Computed values

At the optB88-vdW//rev-vdW-DF2 level, SiH3OC(CH3)(CHC(CH3)(O))(ads) → SiH2OC(CH3)(CHC(CH3)(O))(ads) + H(ads) on Pt(111) (remark: the same calculation in rev-vdW-DF2 missed its lab check; a lower, chelated state may have been missed; it probably has a faster way to split; the saddle is mainly another motion than the bond's breaking) shows an activation barrier relative to the adsorbed reactant of 0.03 eV.

According to r2SCAN+rVV10//rev-vdW-DF2, the reaction Ti(CH3CH(CH3)O)3(NH2)* → Ti(CH3CH(CH3)O)3* + NH2* on N/Ti-terminated TiN(100) (remark: the same calculation in rev-vdW-DF2 missed its lab check; the top lies below the separated reactants or products) has an activation barrier relative to the adsorbed reactant of 1.80 eV.

According to r2SCAN+rVV10//rev-vdW-DF2, the reaction NO* → N* + O* on Mo/Si-terminated tetragonal MoSi2(110) (remark: the same calculation in rev-vdW-DF2 missed its lab check) has an activation barrier relative to the adsorbed reactant of 0.04 eV.

At the rev-vdW-DF2 level, Ta(NH)Cl* isomerization to Ta(HCl)N* on ε-TaN(10-11) (N termination) (remark: this method missed its lab check; only an estimate, as no saddle converged) shows an activation barrier relative to the adsorbed reactant of 2.63 eV.

According to r2SCAN+rVV10//rev-vdW-DF2, *CH2NC → *CHNC + *H over Ni(111) (remark: the same calculation in rev-vdW-DF2 missed its lab check) has an activation barrier relative to the adsorbed reactant of 0.50 eV.

According to rev-vdW-DF2, the reaction Rh(CH3CH(CH2)CH3)* → Rh* + CH3CH(CH2)CH3* on Al/Rh-terminated RhAl(110) (remark: this method missed its lab check) has an activation barrier relative to the adsorbed reactant of 0.89 eV.

According to optB88-vdW//rev-vdW-DF2, the reaction C2* → 2 C* on Mo(110) precovered with 10.7 O per nm² (1.12 nm² cell) (remark: the same calculation in rev-vdW-DF2 missed its lab check on clean surfaces' barriers; the layer rearranges into a higher form than its reference, and a lower one may exist; the layer has a lower arrangement that the search missed) has an activation barrier relative to the adsorbed reactant of 0.81 eV.

At the optB88-vdW//rev-vdW-DF2 level, *CH3CH2CH2CH2 → *CH3CH2CH2CH + *H on the Co/Si-terminated CoSi(100) facet (remark: the same calculation in rev-vdW-DF2 missed its lab check) shows an activation barrier relative to the adsorbed reactant of 0.57 eV.

According to rev-vdW-DF2, the reaction SiCl(CH3)3* → Si(CH3)3* + Cl* on W(110) (remark: this method missed its lab check) has an activation barrier relative to the adsorbed reactant of 0.44 eV and an E_TS relative to the gas-phase reactant of -0.22 eV.

According to RPBE//rev-vdW-DF2, the elementary step CH2CHCH* + * → CHCHCH* + H* on RuAl(100) with Al termination has an activation barrier relative to the adsorbed reactant of 1.45 eV.

At the optB88-vdW//rev-vdW-DF2 level, loss of one H atom from adsorbed CH3CH2CH2CH3 to the surface, forming CH3CH2CH2CH2* and H*, on Al-terminated CuAl2(001) (θ phase) (remark: the same calculation in rev-vdW-DF2 missed its lab check) shows an activation barrier relative to the adsorbed reactant of 1.50 eV and an E_TS relative to the gas-phase reactant of 1.06 eV.

According to rev-vdW-DF2, the elementary step PF3* + * → PF2* + F* on Mo3Si(110) with Si termination (remark: this method missed its lab check) has an activation barrier relative to the adsorbed reactant of 0.84 eV and an E_TS relative to the gas-phase reactant of -0.60 eV.

According to optB88-vdW//rev-vdW-DF2, the reaction HCHO* → HCO* + H* on Al-terminated Al3Ti(110) (remark: the same calculation in rev-vdW-DF2 missed its lab check) has an activation barrier relative to the adsorbed reactant of 0.95 eV and an E_TS relative to the gas-phase reactant of -0.75 eV.

According to r2SCAN+rVV10//rev-vdW-DF2, the reaction cyclo[CH(Si)CHCHCHCH]* → (Cp)* + Si* on Si-terminated TaSi2(10-12) (remark: the same calculation in rev-vdW-DF2 missed its lab check) has an activation barrier relative to the adsorbed reactant of 1.15 eV.

According to rev-vdW-DF2, the reaction Ti(N(CH3)2)2Cl2* → Ti(N(CH3)2)Cl2* + N(CH3)2* on Al-terminated γ-TiAl(110) (remark: this method missed its lab check) has an activation barrier relative to the adsorbed reactant of 0.67 eV and an E_TS relative to the gas-phase reactant of -1.66 eV.

At the r2SCAN+rVV10//rev-vdW-DF2 level, the elementary step CHNH2* + * → CHNH* + H* on NbSi2(10-12) with Si termination (remark: the same calculation in rev-vdW-DF2 missed its lab check; the surface itself rearranges) shows an activation barrier relative to the adsorbed reactant of 1.08 eV.

According to rev-vdW-DF2, CHCHCCCHCHCC(ads) → CCCHCHCC(ads) + C2H2(ads) on mixed-terminated (Al/Ir) IrAl(110) (remark: this method missed its lab check) has an activation barrier relative to the adsorbed reactant of 1.46 eV.

At the r2SCAN+rVV10//rev-vdW-DF2 level, *CH3CH2CH3 → *CH3CH2CH2 + *H over Ru(10-11) (remark: the same calculation in rev-vdW-DF2 missed its lab check) shows an activation barrier relative to the adsorbed reactant of 0.51 eV and an E_TS relative to the gas-phase reactant of -0.10 eV.

At the optB88-vdW//rev-vdW-DF2 level, *CNH → *CN + *H on the Al/Ni-terminated NiAl(110) facet (remark: the same calculation in rev-vdW-DF2 missed its lab check) shows an activation barrier relative to the adsorbed reactant of 0.96 eV.

According to RPBE//rev-vdW-DF2, the reaction Co(Me-amd)* → Co(CH3NC(CH3)NCH2)* + H* on Co(0001) (Me-amd: N,N'-dimethylacetamidinate) has an activation barrier relative to the adsorbed reactant of 0.69 eV.

At the optB88-vdW//rev-vdW-DF2 level, *SiCl2 → *SiCl + *Cl over Ir(111) (remark: the same calculation in rev-vdW-DF2 missed its lab check) shows an activation barrier relative to the adsorbed reactant of 0.20 eV and an E_TS relative to the gas-phase reactant of -3.24 eV.

According to rev-vdW-DF2, the surface reaction SiFI3* → SiI3* + F* on the Si-terminated IrSi(011) surface (axes b < a < c) (remark: this method missed its lab check; the path may rise further; only an estimate, as no saddle converged) has an activation barrier relative to the adsorbed reactant of 0.14 eV and an E_TS relative to the gas-phase reactant of -0.69 eV.

According to RPBE//rev-vdW-DF2, the reaction Al(C2H5)(CH3)* → Al(CH3)* + C2H5* on Al-terminated Al3Ta(110) (remark: the top lies below the separated reactants or products) has an activation barrier relative to the adsorbed reactant of 0.12 eV.

According to RPBE//rev-vdW-DF2, the fragmentation of surface-bound RhCl(CO) into surface-bound RhCl and CO on the (111) face of rhodium initially covered by 6.0 CO/nm² (A = 1.01 nm²) (remark: only an estimate, as no saddle converged) has an activation barrier relative to the adsorbed reactant of 0.86 eV and a ΔΔE_TS (covered − clean, each vs. gas phase) of 0.86 eV.

At the RPBE//rev-vdW-DF2 level, the reaction TiCpCl3* → TiCpCl2* + Cl* on Si-terminated TiSi(210) (axes b < c < a) shows an activation barrier relative to the adsorbed reactant of 0.03 eV and an E_TS relative to the gas-phase reactant of -0.25 eV.

At the rev-vdW-DF2 level, CH3NH2* → CH3* + NH2* over the Si-terminated (011) facet of PtSi (b < a < c) (remark: this method missed its lab check) shows an activation barrier relative to the adsorbed reactant of 1.69 eV and an E_TS relative to the gas-phase reactant of 0.19 eV.

According to optB88-vdW//rev-vdW-DF2, the reaction HMe-amd* → Me-amd* + H* on Al/Co-terminated CoAl(110) (HMe-amd: N,N'-dimethylacetamidine, Me-amd: N,N'-dimethylacetamidinate) (remark: the same calculation in rev-vdW-DF2 missed its lab check) has an activation barrier relative to the adsorbed reactant of 0.72 eV and an E_TS relative to the gas-phase reactant of -1.08 eV.

According to RPBE//rev-vdW-DF2, the reaction B2* → 2 B* on Si-terminated tetragonal WSi2(112) (remark: the surface itself rearranges; the barrier may be too low, as DFT didn't follow the whole path) has an activation barrier relative to the adsorbed reactant of 1.69 eV.

At the optB88-vdW//rev-vdW-DF2 level, the reaction Ru(acac)3* → Ru(acac)2* + acac* on Ru/Si-terminated CsCl-type RuSi(110) (acac: acetylacetonate) (remark: the same calculation in rev-vdW-DF2 missed its lab check; DFT didn't follow the whole path) shows an activation barrier relative to the adsorbed reactant of 0.41 eV and an E_TS relative to the gas-phase reactant of -0.90 eV.

According to r2SCAN+rVV10//rev-vdW-DF2, *SiH2CH3 → *SiHCH3 + *H over Cu(111) (remark: the same calculation in rev-vdW-DF2 missed its lab check) has an activation barrier relative to the adsorbed reactant of 0.28 eV.